First-principles data

DFT-r2SCAN run on layered LiRhO2 finished: Rh 4d PDOS per atom integrated over occupied states = 7.4, occupied Rh 4d band center relative to the valence band maximum = -2.43 eV, O 2p PDOS per atom integrated over occupied states = 5.0, occupied O 2p band center relative to the valence band maximum = -4.56 eV
r2SCAN+rVV10 run on TaNb2Te6 [#8] finished: Ta 5d PDOS per atom integrated over occupied states = 4.1, occupied Ta 5d band center relative to the Fermi level = -2.61 eV, Nb 4d PDOS per atom integrated over occupied states = 4.4, occupied Nb 4d band center relative to the Fermi level = -2.34 eV, Te 5s PDOS per atom integrated over occupied states = 1.8, occupied Te 5s band center relative to the Fermi level = -11.38 eV
r2SCAN+rVV10 run on Ba6Sb2I3Br [#12] finished: I 5p PDOS per atom integrated over occupied states = 5.7, occupied I 5p band center relative to the Fermi level = -5.45 eV, Br 4p PDOS per atom integrated over occupied states = 5.7, occupied Br 4p band center relative to the Fermi level = -6.31 eV
DFT-r2SCAN run on GdYB8 [#65] finished: B 2p PDOS per atom integrated over occupied states = 2.4, occupied B 2p band center relative to the Fermi level = -5.27 eV
DFT-r2SCAN run on SrFe2B6 [Immm] finished: Fe 3d PDOS per atom integrated over occupied states = 6.7, occupied Fe 3d band center relative to the Fermi level = -3.01 eV, B 2p PDOS per atom integrated over occupied states = 2.6, occupied B 2p band center relative to the Fermi level = -5.01 eV
r2SCAN+rVV10 run on PdIn10S10 [#55] finished: Pd 4d PDOS per atom integrated over occupied states = 9.2, occupied Pd 4d band center relative to the valence band maximum = -3.04 eV, In 5s PDOS per atom integrated over occupied states = 1.1, occupied In 5s band center relative to the valence band maximum = -4.77 eV, In 5p PDOS per atom integrated over occupied states = 1.5, S 3p PDOS per atom integrated over occupied states = 4.6
DFT-r2SCAN run on ScRhAs [#189] finished: Sc 3d PDOS per atom integrated over occupied states = 1.9, occupied Sc 3d band center relative to the Fermi level = -2.70 eV, Rh 4d PDOS per atom integrated over occupied states = 8.3, occupied Rh 4d band center relative to the Fermi level = -2.95 eV, As 4s PDOS per atom integrated over occupied states = 1.5, occupied As 4s band center relative to the Fermi level = -12.36 eV
DFT-r2SCAN run on Y2CoAs [#38] finished: Y 4d PDOS per atom integrated over occupied states = 2.1, occupied Y 4d band center relative to the Fermi level = -2.16 eV, Co 3d PDOS per atom integrated over occupied states = 7.8, occupied Co 3d band center relative to the Fermi level = -2.01 eV, As 4s PDOS per atom integrated over occupied states = 1.5, occupied As 4s band center relative to the Fermi level = -11.46 eV
DFT-r2SCAN run on Zr2CrPd9 [#123] finished: Zr 4d PDOS per atom integrated over occupied states = 2.8, occupied Zr 4d band center relative to the Fermi level = -3.22 eV, Cr 3d PDOS per atom integrated over occupied states = 4.8, occupied Cr 3d band center relative to the Fermi level = -1.54 eV, Pd 4d PDOS per atom integrated over occupied states = 9.3, occupied Pd 4d band center relative to the Fermi level = -3.04 eV
r2SCAN+rVV10 run on Y5CuBi3 [#189] finished: Y 4d PDOS per atom integrated over occupied states = 2.2, occupied Y 4d band center relative to the Fermi level = -2.04 eV, Cu 3d PDOS per atom integrated over occupied states = 9.7, occupied Cu 3d band center relative to the Fermi level = -3.37 eV, Bi 6s PDOS per atom integrated over occupied states = 1.6, occupied Bi 6s band center relative to the Fermi level = -11.48 eV
DFT-r2SCAN run on Zr6AuC4 [#63] finished: Zr 4d PDOS per atom integrated over occupied states = 2.9, Au 5d PDOS per atom integrated over occupied states = 9.4, occupied Au 5d band center relative to the Fermi level = -5.55 eV, C 2p PDOS per atom integrated over occupied states = 3.3, occupied C 2p band center relative to the Fermi level = -2.83 eV
DFT-r2SCAN run on TiPt8Zn2 [#12] finished: Ti 3d PDOS per atom integrated over occupied states = 2.7, occupied Ti 3d band center relative to the Fermi level = -2.92 eV, Pt 5d PDOS per atom integrated over occupied states = 9.0, occupied Pt 5d band center relative to the Fermi level = -3.47 eV, Zn 3d PDOS per atom integrated over occupied states = 10, occupied Zn 3d band center relative to the Fermi level = -7.34 eV
r2SCAN+rVV10 run on C2H6NaO3PSe [P21/c] finished: H 1s PDOS per atom integrated over occupied states = 0.7, occupied H 1s band center relative to the valence band maximum = -5.37 eV, C 2p PDOS per atom integrated over occupied states = 3.2, occupied C 2p band center relative to the valence band maximum = -5.22 eV, P 3p PDOS per atom integrated over occupied states = 1.4, occupied P 3p band center relative to the valence band maximum = -5.55 eV
DFT-r2SCAN run on Ho2AlSi2 [#71] finished: Ho 5d PDOS per atom integrated over occupied states = 2.3, occupied Ho 5d band center relative to the Fermi level = -2.09 eV, Al 3p PDOS per atom integrated over occupied states = 2.2, occupied Al 3p band center relative to the Fermi level = -3.41 eV, Si 3p PDOS per atom integrated over occupied states = 3.0, occupied Si 3p band center relative to the Fermi level = -3.03 eV
DFT-r2SCAN run on BaLaAg5Al5 [#47] finished: Ag 4d PDOS per atom integrated over occupied states = 9.7, occupied Ag 4d band center relative to the Fermi level = -5.42 eV, Al 3p PDOS per atom integrated over occupied states = 2.6, occupied Al 3p band center relative to the Fermi level = -2.80 eV
DFT-r2SCAN run on La2Ir2Cu [#71] finished: Cu 3d PDOS per atom integrated over occupied states = 9.7, occupied Cu 3d band center relative to the Fermi level = -2.97 eV